Calculated properties

CuAgCdSnSSe3 in P1 by DFT-r2SCAN => average distance between Cu and its 4 nearest neighbours 2.382 angstrom